With HSE06 on r²SCAN geometries, we obtain for an In atom (neighbours O at 2.12, 2.14, 2.15 and 2.19 Å; H at 1.76 Å; nearest metal Ga at 3.15 Å; 1.76 Å from the defect) at interstitial H (charge -1; as H on metal; nearest metals In at 1.8 Å, Zn at 2.1 Å, Ga at 2.7 Å, Zn at 3.1 Å and Ga at 3.5 Å) in amorphous indium gallium zinc oxide with an atomic ratio of In:Ga:Zn = 3:2:1 (remark: such values missed their lab check, which had only other elements; a learned potential made the glass; usually not the lowest form at this charge) an indium-115 quadrupolar coupling C_Q of -193 MHz and a ηQ of 0.42.
Calculations on the etch step (*Ge)2(*GeH)Ge• + HCl(g) → (*Ge)2(*GeH)GeCl + H(g) (the dangling bond taking Cl from HCl) on Ge(100)(2×1) with two H atoms per dimer (one on each Ge) (1.28 nm² cell) with transition-state theory on RPBE//r²SCAN+rVV10 (remark: r2SCAN+rVV10 missed its lab check on barriers; semilocal DFT tends to lower or remove radicals' barriers) yield a log10 of the reaction rate per free site in s⁻¹ from the gas phase at 1 Torr and 25 °C of -13.9, a log10 of the reaction rate per free site in s⁻¹ from the gas phase at 1 Torr and 250 °C of -6.1 and a log10 of the reaction rate per free site in s⁻¹ from the gas phase at 1 Torr and 600 °C of -1.7.
Calculations on vacancy-mediated Au diffusion in Nb2N in No. 162 (on Nb's site, paired with a vacancy of Nb) with r2SCAN (remark: not checked against measurements; activation energies built on it missed their lab check) yield an activation energy for migration within the (001) plane of 3.50 eV, an upper bound on the 3D migration barrier of 3.77 eV and a highest saddle-point energy for solute jumps, relative to the most stable solute–vacancy pair of 0.78 eV.
Calculations on an intermediate in the gas-phase ligand metathesis Ti(CH3)3I + Al(CH3)3 → Ti(CH3)4 + Al(CH3)2I (singlet, with both the old and the new bonds, off the path) with r²SCAN-D4//ωB97X-D3(BJ) (remark: not checked against measurements) yield an enthalpy change from the free reactants at 298 K of -18.3 kJ/mol.
Calculations on the aqueous equilibrium [AsO2(C2H3O2)(OH)]⁻ + C2H4O2 ⇌ [AsO(C2H3O2)2(OH)2]⁻ (ligand, in any protonation state: acetate) with DLPNO-CCSD(T)/CBS//B3LYP-D4 plus ωB97M-V/SMD solvation with no outer waters (remark: not checked against measurements, and ωB97M-V/SMD's mean absolute error on binding constants is 9.3 log units) yield a log K value for the reaction at 25 °C of -6.6.
Calculations on the reaction SiHCl3* → SiCl3* + H* on Si-terminated NiSi2(111) precovered with 5.2 CH2CHCH2 per nm² (1.15 nm² cell) with rev-vdW-DF2 (remark: this method missed its lab check on clean surfaces' barriers; the surface itself rearranges; the layer has a lower arrangement that the search missed; the search may have missed a lower arrangement of the layer; no saddle was found on the path) yield a maximum energy along the proposed reaction path, relative to the adsorbed reactant of 0.94 eV.
Calculations on substitutional Ca on the Al site complexed with substitutional Li on the Al site in AlN (charge -2, spin 1/2, about Cs symmetry, nucleus: N with 3 Al at 1.82 to 1.83 Å and 1 Li at 1.98 Å, 3.07 Å from the atom with the most spin, mean of 2 alike) with PBEsol on HSE06 geometries yield a ¹⁴N isotropic hyperfine coupling constant of 2.89 MHz, an axial part b of the ¹⁴N hyperfine interaction (A∥ = a_iso + 2b) of 2.84 MHz, a ¹⁴N nuclear quadrupole coupling constant of -0.31 MHz and a Voronoi spin population of the atom of 0.057 electrons.
Calculations on the reaction InMe3 → InMe2* + Me* (dissociative adsorption) on clean monoclinic ZrO2(-111) (1.33 nm² cell) with r²SCAN+rVV10 (remark: the saddle may be that of another motion; charges from the smooth valence density) yield a q_Bader(reacting Zr) at the TS of 2.62 e, a q_Bader(reacting O) at the TS of -1.29 e, a q_Bader(reacting In) at the TS of 1.38 e and a q_Bader(reacting C) at the TS of -0.40 e.
Calculations on the reaction Al(acac)Cl2* → AlCl2* + acac* on Al/Cu-terminated θ-CuAl2(101) (acac: acetylacetonate) with rev-vdW-DF2 (remark: this method puts whole depositions too far uphill) yield an energy change of the surface reaction, each species adsorbed on its own of 0.37 eV.
Calculations on the splitting of CH3C(CH3)NCCH3* into CH3C(CH3)N* and CH3C* on the NiAl(100) surface with aluminum as the outermost layer with r²SCAN+rVV10//rev-vdW-DF2 (remark: the same calculation in rev-vdW-DF2 missed its lab check; a structure isn't fully relaxed) yield a reaction barrier measured from the adsorbed reactant of 0.55 eV.
Calculations on substitutional Zn on the Ga site complexed with substitutional Zn on the Ga site in β-Ga2O3 in No. 12 (charge -1, spin 1/2, on the Ga site with 4 O at a mean 1.84 Å and the Ga site with 4 O at a mean 1.84 Å, about Cs symmetry, nucleus: Ga with 4 O at 1.83 to 1.87 Å, 3.55 Å from the atom with the most spin, mean of 2 alike) with DD-PBE0 on HSE06 geometries (remark: the isotropic part lacks core polarization) yield a Fermi contact term for ⁶⁹Ga of -3.14 MHz and a dipolar hyperfine coupling T(⁶⁹Ga) (A∥ = A_iso + 2T) of 0.45 MHz.
With PBEsol on HSE06 geometries, we obtain for the Fe interstitial in GaAs (charge +2, spin 2, about C3v symmetry, nucleus: As with 4 Ga at 2.51 to 2.52 Å and 1 Fe at 2.61 Å, 2.61 Å from the atom with the most spin) (remark: the isotropic part lacks core polarization; in a test radical the isotropic part was over 25% off the all-electron value) a ⁷⁵As isotropic hfcc of 7.48 MHz and an axial hyperfine interaction parameter b for ⁷⁵As (where A∥ = a + 2b) of -4.47 MHz.
With r2SCAN, we obtain for substitutional Li on the Zn site in ZnO (charge -1, C3v symmetry, local vibrational mode: the 2nd highest of 2, in a phonon gap) (remark: its lab check passed, but had no case like this) a harmonic isotope shift for ⁷Li → ⁶Li substitution at the defect Li site of 2.5 cm-1 and a harmonic wavenumber shift Δν for ¹⁸O-for-¹⁶O substitution at one oxygen atom 1.98 Å from the defect's lithium of -7.4 cm-1.
Calculations on the attack of water on SiF3-OAl(OH)2(H2O) (a cluster representing aluminum silicate) that breaks the Si–O bond in aqueous solution (3 further explicit waters, in pure water, associative path) with ωB97M-V/C-PCM//B3LYP-D4 (remark: this method missed its lab check; the change with temperature is unreliable; the metal has fewer neighbors than in many solids, so may react far more easily than its film; the metal may hold too few waters; forms with a further bridge, which can be much lower, were left out) yield a per-bond log10 TST rate (rate in s⁻¹) in water alone at T = 80 °C of 7.1 and a per-bond log10 TST rate (rate in s⁻¹) in water alone at T = 160 °C of 7.7.
With rev-vdW-DF2, we obtain for atomic F on the Al-terminated γ-TiAl(110) surface (indices of the four-atom cell, the most weakly bound atom of an adsorbed layer of 4.4 F atoms/nm² (3 per cell), with the others left on the surface, most stable site) a lowest of three vibrational eigenfrequencies with only the F atom free to move of 173 cm-1, a F vibrational frequency (second highest of three modes, frozen lattice) of 261 cm-1 and a highest of the three F normal-mode frequencies in a rigid host of 376 cm-1.
With RPBE-D3//r²SCAN+rVV10, we obtain for CO adsorbed on GaN(0001), with H on three in four of the top Ga atoms (coverage 0.95 per nm², intact) (remark: not checked against measurements; the slab has an unscreened polarization field) an energy of adsorption, negative when adsorption is favorable of -0.61 eV.